Simulation summary

crystal  space group  system  theory  remark  result
Ga$_{6}$Se$_{5}$S  -  Te at the Se position (site 4 of 5) in a sheet, 1 in 15  HISS  doubtful  VBM depth below vacuum 6.59 eV
Y$_{2}$Al  Pnma  (001) surface, 14.1 Å film  GGA-PBEsol  -  work function φ 3.41 eV